Simulation summary

formula & system & theory & shortest N-Ru distance (adsorbate N, surface Ru) [Å] \\
\hline
atomic N adsorbed on Ru(0001) precovered with 9.8 CO per nm² & 1.02 nm² cell & rev-vdW-DF2 & 1.91 \\